DFT results

Within DFT (PBEsol), the (100) surface of SrNiSi3 in I4mm (12.4 Å film) is found to have a surface formation energy of 1.1 J/m2.
Within MACE-MPA-0 (machine-learned potential), the (1 0 0) surface plane of Co3Mn in No. 139 (d_slab = 8.6 Å) is found to have a surface formation energy of 2.3 J/m2.
The (1 0 0) surface plane of AuCo2V2 in No. 127 (d_slab = 13.6 Å) was studied in DFT (PBEsol) (remark: doubtful: the cells may be in different spin or electronic states, so their differences needn't come from the stated change), where its surface formation energy equals 2.7 J/m2.
Within DFT-LDA, the (1 0 0) surface plane of Bi2Sr4O in No. 107 (d_slab = 9.9 Å) (remark: doubtful: it includes the strain energy of another functional's geometry) is found to have a surface formation energy of 0.8 J/m2.
Within DFT-LDA, the (1 1 0) surface plane of ZnNi4Sc5 in No. 123 (d_slab = 8.9 Å) (remark: doubtful: it includes the strain energy of another functional's geometry) is found to have a surface formation energy of 1.5 J/m2.
Within DFT (PBEsol), the (10-10) surface plane of Zr6SiSb2 in No. 189 (d_slab = 19.5 Å) is found to have a surface formation energy of 1.6 J/m2.
Within HSE06 hybrid DFT, the (010) surface of BaCF in C2/m (8.7 Å film) is found to have a surface formation energy of 0.5 J/m2.
Within r2SCAN meta-GGA, the (11-20) surface plane of CrN2 in No. 187 (d_slab = 9.4 Å) (remark: doubtful) is found to have a surface formation energy of 2.5 J/m2.
Within DFT (PBEsol), the (0 1 0) surface plane of YSbS3 in No. 11 (d_slab = 6.1 Å) is found to have a surface formation energy of 0.7 J/m2.
The (0 0 1) surface plane of TaSc8 in No. 139 (d_slab = 6.7 Å) was studied in SOGGA (remark: doubtful: it includes the strain energy of another functional's geometry), where its surface formation energy equals 1.4 J/m2.
The (1 0 1) surface plane of In2Ni4Sr in No. 140 (d_slab = 13.8 Å) was studied in MACE-MPA-0 (machine-learned potential), where its surface formation energy equals 1.0 J/m2.
Within PET-OMat-S (machine-learned potential), the (1 1 0) surface plane of Au2Pd2V in No. 139 (d_slab = 5.9 Å) is found to have a surface formation energy of 1.4 J/m2.
Within TPSS, the (1 1 0) surface plane of SnMgN2 in No. 122 (d_slab = 6.8 Å) (remark: doubtful: it includes the strain energy of another functional's geometry) is found to have a surface formation energy of 1.7 J/m2.
Within DFT (PBEsol), the (0 0 1) surface plane of TlCsTeSe2 in No. 12 (d_slab = 9.0 Å) is found to have a surface formation energy of 0.1 J/m2.
Within HSE06 hybrid DFT, the (0 1 0) surface plane of BiSn5Se6 in No. 12 (d_slab = 18.6 Å) (remark: doubtful: it includes the strain energy of another functional's geometry) is found to have a surface formation energy of 0.2 J/m2.
Within r2SCAN meta-GGA, the (1 0 0) surface plane of Cu2La4O in No. 139 (d_slab = 4.9 Å) is found to have a surface formation energy of 0.8 J/m2.
The (1 0 0) surface plane of AgNa2PO4 in No. 121 (d_slab = 9.6 Å) was studied in r2SCAN meta-GGA, where its surface formation energy equals 0.8 J/m2.
Within HSE06 hybrid DFT, the (11-20) surface of MgLaCuP2 in P3m1 (4.1 Å film) is found to have a surface formation energy of 0.9 J/m2.
The (0 1 0) surface plane of Au2CoLa5 in No. 55 (d_slab = 12.4 Å) was studied in r²SCAN+rVV10, where its surface formation energy equals 1.0 J/m2.
The (100) surface of Ta3Al2 in P4/mbm (10.4 Å film) was studied in MACE-MPA-0 (machine-learned potential), where its surface formation energy equals 2.3 J/m2.
Within DFT (PBEsol), the (11-20) surface plane of SnGaTi4 in No. 187 (d_slab = 6.9 Å) is found to have a surface formation energy of 1.8 J/m2.
Within EAM (force field), the (1 1 0) surface plane of CuNi4 in No. 87 (d_slab = 7.8 Å) is found to have a surface formation energy of 2.2 J/m2.
Within MACE-MPA-0 (machine-learned potential), the (1 0 0) surface plane of Zn9Sc2Ca in No. 12 (d_slab = 12.8 Å) is found to have a surface formation energy of 1.1 J/m2.
The (1 0 0) surface plane of Al2Pt8Rh in No. 12 (d_slab = 13.3 Å) was studied in r2SCAN meta-GGA, where its surface formation energy equals 2.0 J/m2.
Within r²SCAN+rVV10, the (0 1 0) surface plane of Cs2Ge3Te5 in No. 12 (d_slab = 4.3 Å) is found to have a surface formation energy of 0.2 J/m2.
The (11-20) surface of NiCu3 in R-3m (5.0 Å film) was studied in DFT (PBEsol), where its surface formation energy equals 2.2 J/m2.
The (1 0 0) surface plane of Ni6SiS2 in No. 107 (d_slab = 5.2 Å) was studied in r²SCAN+rVV10, where its surface formation energy equals 1.8 J/m2.
The (11-20) surface plane of AgPdPt2Mg4 in No. 166 (d_slab = 4.5 Å) was studied in PET-OMat-S (machine-learned potential), where its surface formation energy equals 1.0 J/m2.
Within HSE06 hybrid DFT, the (1 1 0) surface plane of InRh4Mg5 in No. 123 (d_slab = 8.8 Å) (remark: doubtful: it includes the strain energy of another functional's geometry) is found to have a surface formation energy of 1.4 J/m2.
The (0 0 1) surface plane of Mo4WGe10 in No. 69 (d_slab = 11.7 Å) was studied in HSEsol (remark: doubtful: it includes the strain energy of another functional's geometry), where its surface formation energy equals 2.2 J/m2.
Within r²SCAN+SOC, the (0001) surface of ZrCu3 in P63/mmc (8.4 Å film) is found to have a surface formation energy of 1.9 J/m2.
Within DFT (PBEsol), the (10-11) surface of ZrMn6Ge6 in P6/mmm (7.7 Å film) is found to have a surface formation energy of 1.9 J/m2.